First-principles data

r2SCAN gives monoclinic Ca2O2H2IBr (#8) a first-neighbor distance r(O–H) of 0.97 Å, a first-neighbor distance r(Ca–O) of 2.30 Å, a first-neighbor distance r(H–I) of 2.85 Å and a first-neighbor distance r(Ca–Br) of 3.00 Å.

r2SCAN+rVV10 gives Tl5Hg2I4Br5 (I4/mcm) a first-neighbor distance r(Hg–I) of 2.75 Å, a first-neighbor distance r(Hg–Br) of 2.76 Å, a first-neighbor distance r(Tl–Br) of 3.25 Å and a first-neighbor distance r(Tl–I) of 3.60 Å.

r2SCAN+rVV10 predicts that Ba6N3Br2Cl (C2/m) has a first-neighbor distance r(Ba–N) of 2.76 Å, a first-neighbor distance r(Ba–Cl) of 3.36 Å and a first-neighbor distance r(Ba–Br) of 3.38 Å.

r2SCAN+U predicts that trigonal FeRaTeO6 (#149) has a first-neighbor distance r(Te–O) of 1.93 Å, a first-neighbor distance r(Fe–O) of 1.96 Å and a first-neighbor distance r(Ra–O) of 2.77 Å.